| crystal | space group | theory | MnAl–MnZn mixing energy (P4/mmm endmembers as reference) [meV/atom] | Poisson's ratio (Voigt–Reuss–Hill average) | polycrystalline longitudinal sound velocity [km/s] | aggregate shear-wave velocity V_S [km/s] | Debye characteristic temperature from elastic data [K] |
|---|---|---|---|---|---|---|---|
| Zn3AlMn4 | I4/mmm | PBEsol | -2.292 | 0.271 | 5.599 | 3.138 | 445.6 |